Q: What does r2SCAN+rVV10 give for cubic As$_{2}$Mg$_{4}$S in Fd$\bar{3}$m, cubic?
A: The hole effective mass in the heaviest direction is 0.85 m_e, the splitting between the top two valence bands at the VBM is 0.00 eV, the smallest splitting between the lowest and next conduction bands near the conduction band minimum is 2.13 eV, the minimum splitting between the top two valence bands near the VBM is 0.00 eV and the max(⟨m$_{e}$*⟩, ⟨m$_{h}$*⟩) is 0.85 m_e.